Computed values

CaLaNd2Te4 in P4/mmm, No. 123 by r2SCAN → ω_p,mid/ω_p,max (principal values) 1, solar absorptivity of a planar surface 55 %, daylight transmittance at a film thickness of 200 nm 11 %, localized surface plasmon resonance quality factor −ε_1/ε_2 at 555 nm 0.00, reflectivity R(λ = 555 nm) 7 %, reflectance difference between polarizations at 555 nm 1 points
AgAu3Rb3 in Cmcm, No. 63 by r2SCAN → ω_p,mid/ω_p,max (principal values) 0.61, solar absorptivity of a planar surface 55 %, localized surface plasmon resonance quality factor −ε_1/ε_2 at 1064 nm 0.80, reflectivity R(λ = 1064 nm) 54 %, reflectance difference between polarizations at 1064 nm 56 points
CuPS in Pnma, No. 62 by r2SCAN (remark: only rough, in a semimetal) → ω_p,mid/ω_p,max (principal values) 0.41
Ca4IrY in I4/m, No. 87 by r2SCAN → ω_p,mid/ω_p,max (principal values) 0.90, solar absorptivity of a planar surface 40 %, daylight transmittance at a film thickness of 10 nm 51 %, localized surface plasmon resonance quality factor −ε_1/ε_2 at 633 nm 0.84, reflectivity R(λ = 633 nm) 64 %, reflectance difference between polarizations at 633 nm 13 points
C5ScW4 in P6_3/mmc, No. 194 by r2SCAN → ω_p,mid/ω_p,max (principal values) 1, solar absorptivity of a planar surface 57 %, daylight transmittance at a film thickness of 10 nm 35 %, localized surface plasmon resonance quality factor −ε_1/ε_2 at 633 nm 0.00, reflectivity R(λ = 633 nm) 37 %, reflectance difference between polarizations at 633 nm 1 points
B2N8Ti9 in R-3m, No. 166 by r2SCAN → ω_p,mid/ω_p,max (principal values) 1, solar absorptivity of a planar surface 31 %, daylight transmittance at a film thickness of 10 nm 56 %, localized surface plasmon resonance quality factor −ε_1/ε_2 at 633 nm 1.23, reflectivity R(λ = 633 nm) 66 %, reflectance difference between polarizations at 633 nm 13 points
B2 MoW in Pm-3m, No. 221 by r2SCAN → ω_p,mid/ω_p,max (principal values) 1, solar absorptivity of a planar surface 36 %, daylight transmittance at a film thickness of 10 nm 18 %, localized surface plasmon resonance quality factor −ε_1/ε_2 at 633 nm 0.00, reflectivity R(λ = 633 nm) 55 %, reflectance difference between polarizations at 633 nm 0 points
B20 CoSi in P213 by r2SCAN (remark: only rough, in a semimetal) → ω_p,mid/ω_p,max (principal values) 1
vasilite (Pd16S7) by r2SCAN → ω_p,mid/ω_p,max (principal values) 1, solar absorptivity of a planar surface 49 %, daylight transmittance at a film thickness of 10 nm 34 %, localized surface plasmon resonance quality factor −ε_1/ε_2 at 633 nm 0.00, reflectivity R(λ = 633 nm) 45 %, reflectance difference between polarizations at 633 nm 0 points
Mg5RhPb in P4/mmm by r2SCAN → ω_p,mid/ω_p,max (principal values) 1, solar absorptivity of a planar surface 37 %, daylight transmittance at a film thickness of 200 nm 0.00 %, localized surface plasmon resonance quality factor −ε_1/ε_2 at 555 nm 0.37, reflectivity R(λ = 555 nm) 64 %, reflectance difference between polarizations at 555 nm 14 points
Al2C2Sm in P6_3/mmc, No. 194 by r2SCAN → ω_p,mid/ω_p,max (principal values) 0.75, solar absorptivity of a planar surface 65 %, daylight transmittance at a film thickness of 200 nm 2 %, localized surface plasmon resonance quality factor −ε_1/ε_2 at 555 nm 0.00, reflectivity R(λ = 555 nm) 36 %
Ba2Pd in P-3m1, No. 164 by r2SCAN → ω_p,mid/ω_p,max (principal values) 1, solar absorptivity of a planar surface 53 %, daylight transmittance at a film thickness of 10 nm 49 %, localized surface plasmon resonance quality factor −ε_1/ε_2 at 633 nm 0.20, reflectivity R(λ = 633 nm) 46 %, reflectance difference between polarizations at 633 nm 7 points
Bi9Te in Pmma by r2SCAN+rVV10 → ω_p,mid/ω_p,max (principal values) 0.56, solar absorptivity of a planar surface 19 %, daylight transmittance at a film thickness of 10 nm 14 %, localized surface plasmon resonance quality factor −ε_1/ε_2 at 633 nm 1.13, reflectivity R(λ = 633 nm) 83 %, reflectance difference between polarizations at 633 nm 12 points
Hg2Li in P6_222, No. 180 by r2SCAN → ω_p,mid/ω_p,max (principal values) 0.94, solar absorptivity of a planar surface 27 %, daylight transmittance at a film thickness of 10 nm 23 %, localized surface plasmon resonance quality factor −ε_1/ε_2 at 300 nm 1.46, reflectivity R(λ = 300 nm) 67 %, reflectance difference between polarizations at 300 nm 3 points
HfNb4S18Ti in Pm, No. 6 by r2SCAN → ω_p,mid/ω_p,max (principal values) 0.37, solar absorptivity of a planar surface 58 %, daylight transmittance at a film thickness of 10 nm 57 %, localized surface plasmon resonance quality factor −ε_1/ε_2 at 633 nm 0.00, reflectivity R(λ = 633 nm) 39 %, reflectance difference between polarizations at 633 nm 29 points
CsGe2I6 in Fm-3m, No. 225 by r2SCAN → ω_p,mid/ω_p,max (principal values) 1, solar absorptivity of a planar surface 67 %, daylight transmittance at a film thickness of 200 nm 0.00 %, localized surface plasmon resonance quality factor −ε_1/ε_2 at 555 nm 0.00, reflectivity R(λ = 555 nm) 42 %, reflectance difference between polarizations at 555 nm 0 points
Al2GePd2Si in Pnma, No. 62 by r2SCAN → ω_p,mid/ω_p,max (principal values) 0.83, solar absorptivity of a planar surface 35 %, daylight transmittance at a film thickness of 10 nm 38 %, localized surface plasmon resonance quality factor −ε_1/ε_2 at 800 nm 1.43, reflectivity R(λ = 800 nm) 75 %, reflectance difference between polarizations at 800 nm 3 points
IrPdPt in P-3m1, No. 164 by r2SCAN+rVV10 → ω_p,mid/ω_p,max (principal values) 1, solar absorptivity of a planar surface 19 %, daylight transmittance at a film thickness of 10 nm 15 %, localized surface plasmon resonance quality factor −ε_1/ε_2 at 633 nm 1.07, reflectivity R(λ = 633 nm) 79 %, reflectance difference between polarizations at 633 nm 4 points
LuSe2 in P2_1/c, No. 14 by r2SCAN (remark: only rough, in a semimetal) → ω_p,mid/ω_p,max (principal values) 0.76
Ti2Nb3W5Si8N22 in P-6m2 by r2SCAN → ω_p,mid/ω_p,max (principal values) 1, solar absorptivity of a planar surface 64 %, daylight transmittance at a film thickness of 200 nm 1 %, localized surface plasmon resonance quality factor −ε_1/ε_2 at 555 nm 0.00, reflectivity R(λ = 555 nm) 27 %, reflectance difference between polarizations at 555 nm 16 points
SrMg3Ag2 in P6/mmm by r2SCAN → ω_p,mid/ω_p,max (principal values) 0.74, solar absorptivity of a planar surface 21 %, daylight transmittance at a film thickness of 10 nm 41 %, localized surface plasmon resonance quality factor −ε_1/ε_2 at 350 nm 1.11, reflectivity R(λ = 350 nm) 61 %, reflectance difference between polarizations at 350 nm 16 points
Al12Li12Mg5 in I-43m, No. 217 by r2SCAN → ω_p,mid/ω_p,max (principal values) 1, solar absorptivity of a planar surface 34 %, daylight transmittance at a film thickness of 10 nm 12 %, localized surface plasmon resonance quality factor −ε_1/ε_2 at 250 nm 2.30, reflectivity R(λ = 250 nm) 75 %, reflectance difference between polarizations at 250 nm 0 points
Mo2C8O2NCl4 in P2/m by r2SCAN → ω_p,mid/ω_p,max (principal values) 0.43, solar absorptivity of a planar surface 66 %, daylight transmittance at a film thickness of 10 nm 82 %, localized surface plasmon resonance quality factor −ε_1/ε_2 at 633 nm 0.00, reflectivity R(λ = 633 nm) 25 %, reflectance difference between polarizations at 633 nm 37 points
iridium ditelluride in P-1, No. 2 by r2SCAN → ω_p,mid/ω_p,max (principal values) 0.68, solar absorptivity of a planar surface 49 %, localized surface plasmon resonance quality factor −ε_1/ε_2 at 1550 nm 0.00, reflectivity R(λ = 1550 nm) 52 %, reflectance difference between polarizations at 1550 nm 14 points
La4MgRu in F-43m, No. 216 by r2SCAN → ω_p,mid/ω_p,max (principal values) 1, solar absorptivity of a planar surface 35 %, daylight transmittance at a film thickness of 10 nm 23 %, localized surface plasmon resonance quality factor −ε_1/ε_2 at 633 nm 0.41, reflectivity R(λ = 633 nm) 64 %, reflectance difference between polarizations at 633 nm 0 points
Li6GeSbS2 in I4/mmm by r2SCAN → ω_p,mid/ω_p,max (principal values) 1, solar absorptivity of a planar surface 45 %, daylight transmittance at a film thickness of 10 nm 73 %, localized surface plasmon resonance quality factor −ε_1/ε_2 at 633 nm 0.87, reflectivity R(λ = 633 nm) 55 %, reflectance difference between polarizations at 633 nm 53 points
AgAl5H2O10Pd2 in R-3m, No. 166 by r2SCAN → ω_p,mid/ω_p,max (principal values) 1, solar absorptivity of a planar surface 75 %, daylight transmittance at a film thickness of 200 nm 10 %, localized surface plasmon resonance quality factor −ε_1/ε_2 at 555 nm 0.00, reflectivity R(λ = 555 nm) 15 %, reflectance difference between polarizations at 555 nm 3 points
NpMn2 in Fd-3m by r2SCAN → ω_p,mid/ω_p,max (principal values) 1, solar absorptivity of a planar surface 36 %, daylight transmittance at a film thickness of 10 nm 20 %, localized surface plasmon resonance quality factor −ε_1/ε_2 at 633 nm 0.54, reflectivity R(λ = 633 nm) 72 %, reflectance difference between polarizations at 633 nm 0 points
GaIn6 in Pbcm, No. 57 by r2SCAN → ω_p,mid/ω_p,max (principal values) 0.96, solar absorptivity of a planar surface 12 %, daylight transmittance at a film thickness of 10 nm 14 %, localized surface plasmon resonance quality factor −ε_1/ε_2 at 633 nm 2.12, reflectivity R(λ = 633 nm) 88 %, reflectance difference between polarizations at 633 nm 5 points
Ca3IrLa in Cmcm, No. 63 by r2SCAN → ω_p,mid/ω_p,max (principal values) 0.99, solar absorptivity of a planar surface 40 %, daylight transmittance at a film thickness of 10 nm 45 %, localized surface plasmon resonance quality factor −ε_1/ε_2 at 633 nm 0.57, reflectivity R(λ = 633 nm) 58 %, reflectance difference between polarizations at 633 nm 10 points
monoclinic molybdenum dioxide in P2_1/c, No. 14 by r2SCAN → ω_p,mid/ω_p,max (principal values) 0.94, solar absorptivity of a planar surface 58 %, daylight transmittance at a film thickness of 200 nm 2 %, localized surface plasmon resonance quality factor −ε_1/ε_2 at 555 nm 0.00, reflectivity R(λ = 555 nm) 19 %, reflectance difference between polarizations at 555 nm 7 points
BiPdSe3Y4 in R3m, No. 160 by r2SCAN+rVV10 → ω_p,mid/ω_p,max (principal values) 1, solar absorptivity of a planar surface 49 %, daylight transmittance at a film thickness of 10 nm 50 %, localized surface plasmon resonance quality factor −ε_1/ε_2 at 633 nm 0.00, reflectivity R(λ = 633 nm) 35 %, reflectance difference between polarizations at 633 nm 7 points